Computed values

Compound & Space group & System & Functional & Remark & Result \\
\hline
Al1 Ga2 In1 O6 & R3 & neutral indium antisite on the gallium site (InGa) (site 2 of 2), 40-atom cell, μ$_i$ = μ$_i$(pure element) & DFT-PBE & - & formation enthalpy 1.28 eV \\
As2 In3 P1 & Imm2 & (100)-oriented surface, 4.3-Å-thick slab & hybrid DFT (HSE06) & - & E$_{vac}$ − E$_{CBM}$ 3.32 eV \\
La1 O3 Y1 & P2$_1$/m & - & DFT (r2SCAN) & doubtful: it includes the strain energy of another functional's geometry & E$_{form}$ -3.81 eV/atom \\
CdI2-type MgI$_2$ & P-3m1 & neutral magnesium vacancy (VMg), 27-site supercell & DFT (LDA) & - & maximum site-projected spin moment 0.000 Bohr magnetons \\